Calculated properties

Crystal, Symmetry, Case, experiment, Method, Remark, Result
SrRu2P2, I4/mmm, -, -, r²SCAN, -, volume 18 Å³/atom
clinopyroxene MgGeO3, C2/c, -, MgGeO3 (phase not stated): formation enthalpy = -1208.3 kJ/mol (298 K), r²SCAN, -, energy of formation -2.4 eV/atom
LaGeB, No. 109, -, -, r²SCAN, -, calculated band gap 0.0 eV
TaO(PO4), Cc, -, -, r²SCAN, -, "largest coupling of a longitudinal thickness vibration 32.0 %; largest longitudinal piezoelectric strain coefficient 56.9 pC/N; largest longitudinal piezoelectric stress coefficient 11.67 C/m²; largest transverse coefficient e31,f of a clamped film 6.31 C/m²; largest longitudinal piezoelectric voltage coefficient 32.8 mV m/N; largest harvesting figure e31,f²/ε 30.2 GPa"
ScTaTcIr, No. 216, -, -, r²SCAN, -, net moment 0.0 μB/atom
Li2TiNiAl4, No. 123, -, -, PBE, -, net moment 0.0 μB/atom
CsIO3, No. 221, -, "CsIO3 (perovskite type, Pm-3m): density = 5.049 g/cm³ (X-ray cell volume)", r2SCAN+rVV10, -, density 6.57 g/cm³; energy above competing phases 373 meV/atom; cohesive energy 2.87 eV/atom; states at Fermi level 0.05 per eV per atom
BiWAsO6, No. 7, -, -, r²SCAN, -, calculated band gap 2.7 eV
Li3SrAlTe4, No. 215, -, -, "an independent-particle absorption spectrum (r2SCAN, shifted to HSE06's gap)", -, birefringence at 589 nm 0.000; refractive index at 589 nm 2.32; calculated height of the onset of absorption above the band gap 0.39 eV
Rb2Cd2Si2O7, No. 162, -, -, "an optimally tuned hybrid (PBE-based, with a spin-orbit correction)", -, "calculated excess of the least direct gap over the band gap, by the optimally tuned hybrid 0.46 eV"
Zn5SeS4, Imm2, -, -, HSE06, -, calculated least direct gap 2.89 eV; density 4.31 g/cm³; energy above competing phases 6 meV/atom
KCd4SbP2, No. 166, -, -, HSE06, -, calculated band gap 0.4 eV
chalcopyrite BeSiN2, -, -, "BeSiN2 (wurtzite, P63mc): density = 3.24 g/cm³ (X-ray density)", r²SCAN, -, density 3.25 g/cm³; energy above competing phases -141 meV/atom; cohesive energy 5.91 eV/atom
YPdIn2, No. 63, "wavelength: 633, thickness: 10", -, PBEsol, -, mean absorption of a small sphere in water from 700 to 1350 nm 5.3 μm² per μm³; mean ε2 of the transitions between bands from 800 to 2500 nm 33.3
CsNa(BF4)2, No. 148, -, -, r²SCAN, without LO-TO splitting, top optical phonon 1095 cm-1
Ca3Cu2Al7, No. 166, -, -, r²SCAN, -, net moment 0.0 μB/atom
SrPtP, No. 187, "wavelength: 633, thickness: 10", -, r²SCAN, -, yellowness b* 11; chroma C* 11; share of sunlight that a flat surface absorbs 47 %; share of daylight that a film 10 nm thick passes 60 %; width of the hyperbolic range of photon energy 0.93 eV
TiOCl2, No. 71, -, -, r2SCAN+D4, -, volume 19 Å³/atom
CuGa2Si2As5, No. 5, -, -, r²SCAN, -, calculated band gap 0.9 eV
KHCO2, Imm2, -, -, r²SCAN, -, volume 15 Å³/atom
BaAl2TeI6, No. 1, -, -, r2SCAN+rVV10, -, bulk modulus 12 GPa
NiRuP4, No. 4, -, -, r²SCAN, -, volume 14 Å³/atom
Ti2Ag2Al, No. 139, "wavelength: 300, thickness: 10", -, PBEsol, -, least plasma energy over polarisations 2.71 eV; ratio of the second-greatest to the greatest of the three principal plasma energies 1; reflectance at 300 nm 61 %; plasmonic quality −ε1/ε2 at 300 nm 0.86; lightness L* 84; redness a* -3
Ba2MgBr6, No. 189, -, -, r2SCAN+rVV10, -, energy of formation -2.1 eV/atom
delafossite CuAlO2, No. 166, -, -, an optimally tuned hybrid (PBE-based), -, tuned share of exact exchange at short range 26.1 %; spread of the Wannier function that it's tuned on 0.89 Å²
Sn(TeO3)2, P21, -, -, r²SCAN, -, energy of formation -1.3 eV/atom
1T-TiSeS, P3m1, -, -, r2SCAN+rVV10, -, volume 21 Å³/atom
ZnSe2S, No. 40, -, -, r²SCAN, -, density 4.09 g/cm³; energy above competing phases 245 meV/atom; cohesive energy 2.62 eV/atom
Cs2AgBi, No. 63, -, -, r2SCAN+rVV10, -, net moment 0.0 μB/atom
TlGeI2Cl, Cmc21, -, -, r2SCAN+rVV10, -, energy of formation -0.7 eV/atom
Zr3In2Pb3C2, R-3m, -, -, r²SCAN, -, share of sunlight that a flat surface absorbs 32 %; plasmonic quality −ε1/ε2 at 532 nm 0.43; reflectance at 532 nm 67 %; transmittance of daylight through a film 10 nm thick 13 %
CaTe3, No. 63, -, -, r2SCAN+rVV10, -, density 5.61 g/cm³; cohesive energy 3.23 eV/atom; states at Fermi level 0.667 per eV per atom